β-Si3N4(0001) with 6.0 NH2 and 6.0 NH per nm², O atom (in CH2O; bonded to C, and to Si of the surface; accepting an H bond from N) of reacted HCHO (turned into CH4NO (with NH2 from the slab, on Si)), coverage 0.67 per nm² | r2SCAN on r2SCAN+rVV10 geometries (remark: other products may be lower) | Bader charge on O in the ground state: -1.40 e | QTAIM charge of O in the presence of the core hole, including the hole's charge: -0.81 e | adsorbate's uptake of Bader electrons in response to core ionisation (overstates the charge transfer): 0.36
reaction ZrOCl(g) → ZrO(g) + Cl(g) | ωB97M-V//ωB97X-D3(BJ) (remark: not checked against measurements; a ground state's spin is unsure; spin-contaminated) | BDE(0 K): 4.82 eV